SrIn2P2 (P63/mmc) / HSE06 / computed minimum vertical gap between the valence and conduction bands 1.02 eV
barium samarium tantalate (C2/m) / HSE06 (remark: 4f levels left out) / computed minimum vertical gap between the valence and conduction bands 5.14 eV